Au2Cu6Pd4Y (301) (space group Cm)
functional: DFT (r2SCAN)
surface energy: 1.5 J/m²

TaLa2SrS6Cl (001) (space group P2_1)
functional: DFT (r2SCAN)
surface energy: 0.3 J/m²

Mn3Co (space group P4/mmm), (001) surface
functional: DFT (r2SCAN)
surface energy: 1.9 J/m²

Si2O3S2 (001) (space group C2/c)
functional: DFT (r2SCAN)
remark: may be polar
surface energy: 0.7 J/m²

cubic SnBaO3 (110)
functional: DFT (r2SCAN)
surface energy: 1.4 J/m²

Si3O6S (011) (space group P2_1)
functional: DFT (r2SCAN)
remark: may be polar
surface energy: 1.0 J/m²

MnSb2O6 (space group P42/mnm), (112) surface
functional: DFT (r2SCAN)
surface energy: 0.9 J/m²

Sc8Rb3S12 (13-3) (space group C2/m)
functional: DFT (r2SCAN)
surface energy: 0.4 J/m²

AlGaCs2Se4 (110) (space group C2/c)
functional: DFT (r2SCAN)
surface energy: 0.3 J/m²

Sn2TeS (space group P21/m), (100) surface
functional: r²SCAN+rVV10
surface energy: 0.2 J/m²

PbHf4Zr3O16 (space group P1), (111) surface
functional: DFT (r2SCAN)
surface energy: 1.2 J/m²

ZnRhP (101) (space group Pnma)
functional: DFT (r2SCAN)
surface energy: 0.8 J/m²

W2NiP4 (space group R-3m), (0001) surface, no spin
functional: DFT (r2SCAN)
surface energy: 1.4 J/m²

Pt2Ni3 (01-1) (space group P-1)
functional: DFT (r2SCAN)
surface energy: 1.8 J/m²

Zn4GeTe5 (11-23) (space group P3m1)
functional: r²SCAN+rVV10
remark: perhaps lowered by a distortion
surface energy: 0.5 J/m²

Y7ScO12 (space group R-3), (21-31) surface
functional: DFT (r2SCAN)
surface energy: 1.4 J/m²

Cu2GeTeSe2 (010) (space group Cc)
functional: r²SCAN+rVV10
surface energy: 0.5 J/m²

Sn2Rh2Mg (0001) (space group P-3m1)
functional: DFT (r2SCAN)
surface energy: 0.9 J/m²

Ir2FeLi (110) (space group Fm-3m)
functional: DFT (r2SCAN)
surface energy: 2.2 J/m²

GaAl3N4 (space group Pm), (013) surface
functional: DFT (r2SCAN)
surface energy: 2.4 J/m²

Pt8GaAs (space group P4/m), (100) surface
functional: r²SCAN+rVV10
surface energy: 1.4 J/m²

GaLaN (110) (space group P4/nmm)
functional: DFT (LDA)
surface energy: 0.7 J/m²

CdCu4Tb (311) (space group F-43m)
functional: DFT (r2SCAN)
surface energy: 1.5 J/m²

TaTi3O3N (001) (space group Pmm2)
functional: DFT (r2SCAN)
surface energy: 1.9 J/m²